PBEsol gives the band of the bend of CH bonded to two C and Mo (the 6th highest in wavenumber of 6 such; 2 modes per cell) at the reacting site after the step aniline → NHPh* + H* (aniline dissociates at a bond to H) on bare Mo(110) (1.1 nm² cell) (remark: not checked against measurements; the product may have lower forms) an IR intensity per cell with the field normal to the surface of 7.8 km/mol.

PBEsol on HSE06 geometries predicts that W on Ti's site in rutile TiO2 [P42/mnm] (charge 0, spin 1, about Cs symmetry) has a total spin population on the O atoms of 0.17 electrons, a total spin population on the Ti atoms of 1.42 electrons and a total spin population on the W atoms of 0.41 electrons.

HISS gives the carbon–hydrogen complex (C_N–H_i) in beta-silicon nitride [P63/m, no. 176] (on the N site with 3 Si neighbours at a mean 1.73 Å, net spin 0 μB at charge +2 and 1 μB at charge +1, in a metastable form at charge +1) (remark: one charge is never the lowest (negative U); the pair isn't bound at some charges; such values missed their lab check) a structural relaxation energy of the q = +2 state from the atomic positions of the q = +1 state of 1.63 eV and a structural relaxation energy of the q = +1 state from the atomic positions of the q = +2 state of 3.76 eV.

optB88-vdW//rev-vdW-DF2 gives H adatom on Ir(211) already carrying 12.8 F atoms/nm² (1.09 nm² cell) (remark: the same calculation in rev-vdW-DF2 missed its lab check on clean surfaces) a formation energy E_f with respect to gaseous H2 of -0.22 eV and a weakening of adsorption relative to the clean surface (positive if weaker) of 0.50 eV.